C5 Ta1 Ti4 in R-3m | LAK (remark: doubtful: it includes the strain energy of another functional's geometry) | ΔE_f -0.93 eV per atom
L12 TiZn3 in Pm-3m | DFT-PBEsol | ΔE_f -0.21 eV per atom
SrNi5P3 in Cmcm | DFT-PBE | ΔE_f -0.72 eV per atom
BiInO2Te in I4mm | DFT-PBE (remark: doubtful: it includes the strain energy of another functional's geometry) | ΔE_f -0.86 eV per atom
Hf2 N5 Ta3 in R-3m | LAK (remark: doubtful: it includes the strain energy of another functional's geometry) | ΔE_f -1.19 eV per atom
Hf1 O4 V1 in I-4m2 | DFT-PBE (remark: doubtful: it includes the strain energy of another functional's geometry) | ΔE_f -2.88 eV per atom
TiPt3Si3Ge in Pm | MACE-MPA-0 (machine-learned potential) | ΔE_f -0.61 eV per atom
Ni1 Pt1 Si4 Ta2 in Pm | DFT-PBEsol | ΔE_f -0.48 eV per atom
Cd3ZnSe2Te2 in P3m1 | DFT-r2SCAN | ΔE_f -0.62 eV per atom
Pb2SeS, sheet | DFT (LDA) | ΔE_f -0.42 eV per atom
Nb1 O8 Sc1 Si2 in I-4m2 | MACE-MPA-0+D3(BJ) (machine-learned potential) | ΔE_f -3.05 eV per atom
Ag2 Al1 Ga1 O4 in P-3m1 | MACE-MPA-0 (machine-learned potential) | ΔE_f -1.73 eV per atom
Hf2 Mg3 O9 Zr1 in P4/mmm | DFT-r2SCAN (remark: doubtful: it includes the strain energy of another functional's geometry) | ΔE_f -2.77 eV per atom
Ga1 In1 N8 Sc2 Y4 in Pm | DFT-PBE | ΔE_f -1.24 eV per atom
Ta2N3 in P-3m1 | DFT-r2SCAN (remark: doubtful: it includes the strain energy of another functional's geometry) | ΔE_f -0.89 eV per atom
Nb2 Ta1 W3 in C2/m | DFT-PBEsol | ΔE_f -0.07 eV per atom
Hf1 O8 Ti2 Zr1 in Pmm2 | PW91 (remark: doubtful: it includes the strain energy of another functional's geometry) | ΔE_f -3.28 eV per atom
Cd1 Mg1 S1 Se1 in R3m | DFT-PBEsol | ΔE_f -0.95 eV per atom
Al1 Mn2 P2 in Cmmm | DFT-PBE | ΔE_f -0.03 eV per atom
HfCrCN in P3m1 | DFT-r2SCAN (remark: doubtful: it includes the strain energy of another functional's geometry) | ΔE_f -0.44 eV per atom
ScTaO4 in I-4m2 | SevenNet-l3i5 (machine-learned potential) | ΔE_f -3.18 eV per atom
Ba1 O6 Pb1 Zr2 in Cm | DFT (LDA) | ΔE_f -3.23 eV per atom
Nb1 S2 Se2 W1 in P-6m2 | optB88-vdW (remark: doubtful: it includes the strain energy of another functional's geometry) | ΔE_f -0.90 eV per atom
Hf1 O14 Si2 Y4 Zr1 in Cm | DFT-PBEsol (remark: doubtful: it includes the strain energy of another functional's geometry) | ΔE_f -3.42 eV per atom